Calculated properties

Crystal; Space group; Case; Functional; Remark; Isotropic component of the ¹⁷⁷Hf hyperfine tensor [MHz]; ¹⁷⁷Hf anisotropic hyperfine parameter b (A∥ = a + 2b) [MHz]
monoclinic HfO2; P21/c; Al on Hf's site next to La on Hf's site, charge -1, spin 1/2, about C1 symmetry, nucleus: Hf with 7 O at 2.06 to 2.21 Å, 3.06 Å from the atom with the most spin; PBEsol on HSE06 geometries; "this charge is never the stable one; the isotropic part lacks core polarization"; -8.52; -0.36